Calculations on Sn2RbF5 [I4/mmm, No. 139] with r2SCAN+rVV10 yield a crystal density of 5.09 g/cm³, an energy relative to competing phases of 11 meV per atom and an E_coh of 4.15 eV atom⁻¹.

Calculations on Ir3O8 [P2/m, No. 10] with vdW-DF3-opt2 yield a V/N of 11 Å^3/atom.